1. amorphous SiO2 between TaN(001) electrodes with 4.0 more O per nm², Si atom (bonded to 4 O at 1.61 to 1.65 Å; 5.5 Å into the amorphous SiO2 from the electrode's outer plane) in a stack: r²SCAN ΔSCF (remark: atoms' shifts narrowly missed their lab check; one small model of the interface; the oxide's binding energies are probably too high) Si 2p core-electron binding energy (CEBE) from the Fermi level, with one-line calibration to experiment 103.82 eV
2. hydroxylated m-HfO₂(-111), OH_t = 2.3 nm⁻² and OH_br = 2.3 nm⁻² (t = terminal, br = bridging), reaction O-Hf(NEtMe)3* + H2O → O-Hf(NEtMe)2(OH)* + HNEtMe (co-reactant's ligand exchange; following O-H* + Hf(NEtMe)4 → O-Hf(NEtMe)3* + HNEtMe; the grafted Hf is bonded to two O of the surface), 1.31 nm² surface cell: transition-state theory on ωB97M-V//r²SCAN+rVV10 (remark: r2SCAN+rVV10 missed its lab check on barriers; a higher saddle may lie on the way; the barrier may be largely the molecule's release from another site) log10(rate/s⁻¹) per free site from the gas at 1 Torr, 300 °C 1.7, log10(rate/s⁻¹) per free site from the gas at 1 Torr, 400 °C 1.7, base-10 logarithm of the rate constant (s⁻¹) at 100 °C, with the adsorbed state as the initial state -3.8, base-10 logarithm of the rate constant (s⁻¹) at 200 °C, with the adsorbed state as the initial state -0.3, base-10 logarithm of the rate constant (s⁻¹) at 300 °C, with the adsorbed state as the initial state 2.0, base-10 logarithm of the rate constant (s⁻¹) at 400 °C, with the adsorbed state as the initial state 3.6
3. Si-terminated hexagonal MoSi₂(10-11) covered with atomic fluorine, surface cell area 1.07 nm²: rev-vdW-DF2 (remark: not checked against measurements; the surface itself rearranges; lies above a mixture of thinner and denser layers in rev-vdW-DF2) mean energy of formation per adsorbate from F₂(g) at 5.6 per nm² -3.94 eV
4. 2H-S₂W, Sn atom occupying a W lattice site: r²SCAN+rVV10 QTAIM charge of the Sn atom with the defect in the -1 charge state 1.63 e, QTAIM charge of the Sn atom with the defect in the -2 charge state 1.66 e
5. silicon in place of carbon close to where SiO₂ meets the polar surfaces of the 4H polytype of SiC, interface 1: SiO₂ on Si-face 4H-SiC(0001), depth in SiC: 6.4 Å, nearest neighbors of site: 4 Si: HSE06 (remark: one site in one model; one charge is only metastable; this method missed its lab check) thermodynamic charge-state transition energy (+2/+1) measured from the valence band top of 4H-SiC -0.26 eV, +2/+1 charge-transition level with respect to the 4H-SiC CBM, positive below it 3.39 eV, Et − Ev (+2/+1), a-SiO₂ 1.82 eV, depth of the (+2/+1) defect level below the conduction band edge of amorphous SiO₂ 5.65 eV
6. H-covered Si(001)-2×1, strained by +1.5% in its plane, reaction Ge2H6(g) + H* → GeH3* + GeH4(g) (exchange with a surface group; the molecule's Ge atom gives one of its own H atoms to the leaving group, and takes the surface's) at a surface Si atom, 2.44 nm² cell: transition-state theory on RPBE//r²SCAN+rVV10 (remark: not checked against measurements) log10(rate/s⁻¹) per free site from the gas at 1 Torr, 400 °C -9.0, log10(rate/s⁻¹) per free site from the gas at 1 Torr, 600 °C -6.1, log10(rate/s⁻¹) per free site from the gas at 1 Torr, 800 °C -4.3, log10(rate/s⁻¹) per free site from the gas at 1 Torr, 1000 °C -3.0
7. CH₃CH₂CH₃ adspecies on the Si termination of CoSi₂(111): rev-vdW-DF2 (remark: this method missed its lab check) adsorbate binding energy (negative = attractive) -0.29 eV, formation energy (reference species: CH₄(g), H₂(g)) 1.04 eV
8. nitrogen-on-oxygen substitutional defect in amorphous indium-gallium-zinc oxide (In:Ga:Zn molar ratio of 1:1:2), fourfold oxygen site, bonds of 1.93, 2.01 and 2.11 Å to Zn and 2.08 Å to In before defect formation: r2SCAN (remark: a learned potential made the glass; not checked against measurements, and a related check on crystals missed; a single hole may be bound too weakly; one site in one model) (0/+) thermodynamic transition level below the conduction band edge 0.57 eV, (−/0) thermodynamic transition level below the conduction band edge 0.31 eV, (0/+) thermodynamic transition level above the valence band edge 0.80 eV, (−/0) thermodynamic transition level above the valence band edge 1.06 eV
9. InGaZnO₄ in the amorphous state, Zn atom (bonded to 3 O; to 4 O without the defect; 1.76 Å from the defect) at an O vacancy (charge 0; the missing O was bonded to 1 In and 3 Zn; nearest metals Zn at 1.6 Å, Zn at 1.8 Å, In at 1.9 Å, Zn at 2.5 Å and Ga at 3.3 Å): r2SCAN (remark: not checked against measurements; a learned potential made the glass; with the core hole its sign may differ) initial-state chemical shift of the Zn 1s binding energy from its mean in the defect-free film 0.58 eV, Zn 1s binding energy shift without final-state effects, relative to the same atom in the absence of the defect 0.63 eV
10. gaseous ScCl3(OMe2)⁺, doublet, cation of: trichloro(dimethyl ether)scandium: ωB97X-D3(BJ) center-to-ligand d_min(Sc–Cl) 2.227 angstrom, longest center-to-ligand Sc–Cl distance 2.379 angstrom, distance between Sc and O 2.059 angstrom, minimum Cl-Sc-Cl angle 67 °, largest ∠Cl–Sc–Cl 125 °, narrowest Cl–Sc–O angle 111 °
11. bare W(110), reaction Ru(PhEt)(Et-chd) → C16H21Ru* + H* (by C-H scission; Ru(PhEt)(Et-chd) = (1-ethyl-1,4-cyclohexadiene)(ethylbenzene)ruthenium), 1.13 nm² cell: optB88-vdW//r²SCAN+rVV10 (remark: not checked against measurements) reaction energy with the products still adsorbed, referenced to the separated reactants -5.02 eV
12. Mo(110), with half a layer of O in threefold hollows (2×1), surface Mo atom (bonded to O and 10 Mo, and to F of the adsorbate; 1.1 Å below the adsorbate-free surface's top heavy atom; one of 3 alike) beside intact adsorbed hexafluorobutadiene, coverage 0.89 per nm²: PBEsol ΔSCF on r²SCAN+rVV10 geometries (remark: its lab check passed, but had no case like this; a bond of the surface opens) Mo 3d5/2 core-level binding energy (CLBE, Fermi-level reference, aligned to one measured peak) 228.11 eV, ΔEB(Mo 3d5/2) relative to the substrate line 0.21 eV